DFT results

r²SCAN predicts that a Zn atom (bonded to 4 O; 3.79 Å from the defect) at an O vacancy holding one H (charge -1; as H on metal; the missing O was bonded to 1 In and 2 Zn; nearest metals In at 1.7 Å, Zn at 1.8 Å, Zn at 1.9 Å, Zn at 2.5 Å and Zn at 3.2 Å) in amorphous InGaZnO4 of low density (5.24 g/cm³) (remark: such values missed their lab check; a learned potential made the glass; metals trap two of the electrons, and in HSE06 such forms are almost never as stable as charge +1) has a ⁶⁷Zn C_Q of -28.2 MHz and an asymmetry ηQ of the quadrupole coupling tensor of 0.87.
r²SCAN gives a Zn atom (bonded to 4 O; 3.00 Å from the defect) at interstitial H (charge +1; as a hydroxyl; nearest metals Zn at 2.5 Å, Zn at 2.6 Å, Zn at 2.6 Å, Zn at 2.9 Å and Zn at 3.0 Å) in amorphous In-Ga-Zn-O (In:Ga:Zn = 1:1:2) (remark: such values missed their lab check; a learned potential made the glass; includes a lasting rearrangement of the glass) a ⁶⁷Zn C_Q of -19.4 MHz and an asymmetry ηQ of the quadrupole coupling tensor of 0.21.